{"formula": "Fe11O12", "sg": "P-1", "xc": "r2SCAN+U", "free energy of adsorbed OH [eV]": 0.39, "overpotential of oxygen evolution [V]": 0.65, "free energy of the step from OH to O [eV]": 1.88}
{"formula": "ferberite (FeWO4)", "sg": "P2/c", "xc": "r2SCAN+U", "free energy of adsorbed OH [eV]": 0.78, "overpotential of oxygen evolution [V]": 1.24, "free energy of the step from OH to O [eV]": 2.47, "distance from 1.6 eV of the free energy of the step from OH to O [eV]": 0.87}
{"formula": "orthorhombic VMnAgO4", "sg": "Pnma", "case": "face: (1 1 0)", "xc": "r2SCAN+U", "free energy of adsorbed OH [eV]": 1.08}
{"formula": "triclinic Mn3Na2O7", "sg": "P-1", "xc": "r2SCAN+U", "free energy of adsorbed OH [eV]": 1.23, "overpotential of oxygen evolution [V]": 0.84, "free energy of the step from OH to O [eV]": 2.07, "distance from 1.6 eV of the free energy of the step from OH to O [eV]": 0.47}
{"formula": "double perovskite MoNiBa2O6", "xc": "r2SCAN+U", "free energy of adsorbed OH [eV]": 0.72, "overpotential of oxygen evolution [V]": 1.03, "free energy of the step from OH to O [eV]": 2.26, "distance from 1.6 eV of the free energy of the step from OH to O [eV]": 0.66}
{"formula": "β-FeBiO3", "xc": "r2SCAN+U", "free energy of adsorbed OH [eV]": 0.98, "overpotential of oxygen evolution [V]": 0.92, "free energy of the step from OH to O [eV]": 2.07}
{"formula": "monoclinic ZnCu2SiO4", "sg": "Pc", "xc": "r2SCAN", "free energy of adsorbed OH [eV]": -0.12}
{"formula": "monoclinic V4BaO9", "sg": "P2/c", "xc": "r2SCAN+U", "free energy of adsorbed OH [eV]": -0.29, "overpotential of oxygen evolution [V]": 1.39, "free energy of the step from OH to O [eV]": 0.62}
{"formula": "monoclinic V3Sr2O9", "sg": "Cc", "xc": "r2SCAN+U", "free energy of adsorbed OH [eV]": 0.07, "overpotential of oxygen evolution [V]": 1.60, "free energy of the step from OH to O [eV]": 0.76}
{"formula": "monoclinic MoFeLaCaO6", "sg": "Pc", "xc": "r2SCAN+U", "free energy of adsorbed OH [eV]": -0.66, "overpotential of oxygen evolution [V]": 1.50, "free energy of the step from OH to O [eV]": 1.14}
{"formula": "monoclinic V5CaO7", "sg": "P21", "xc": "r2SCAN+U", "free energy of adsorbed OH [eV]": -0.70, "overpotential of oxygen evolution [V]": 1.89, "free energy of the step from OH to O [eV]": -0.01, "distance from 1.6 eV of the free energy of the step from OH to O [eV]": 1.61}